Computed values

| Formula | System | Theory | Remark | Ea along the proposed path (from the adsorbed reactant) [eV] |
|---|---|---|---|---|
| the reaction Al(iPr-amd)I* → Al(iPr-amd)* + I* on Al-terminated NiAl(100) | iPr-amd: N,N'-diisopropylacetamidinate | RPBE//rev-vdW-DF2 | the barrier may be far too high, as the top wasn't joined to the reactant; no saddle, as the path falls straight to the products | 0.38 |